Calculated properties

Compound  System  Theory  Remark  Result
free-standing (110) slab of tetragonal (P42/nmc) Hf$_{0.5}$Zr$_{0.5}$O$_2$ with 6 cation layers  indexed on a 3.6 × 3.6 × 5.2 Å cell, Hf and Zr in alternate planes, with 3 H2O taken up on each face per 26 Å² cell  LDA on r²SCAN+rVV10 geometries  the same calculation in r2SCAN+rVV10 missed its lab check; the bare film is only metastable  binding energy per adsorbed H$_2$O relative to the pristine film (negative for favorable binding) -1.823 eV
freestanding ZrO$_2$ membrane with (101) faces and 8 cation layers, derived from the polar oIII polymorph (Pca2_1)  polar axis c, with 1 × (OH⁻ added on the positive face and H⁺ added on the negative face) per 37 Å² cell  r²SCAN on r²SCAN+rVV10 geometries  not checked against measurements; the bare film is only metastable  H$_2$O uptake energy of the bare film, normalised to the number of charge pairs placed on its faces (negative if favourable) -3.243 eV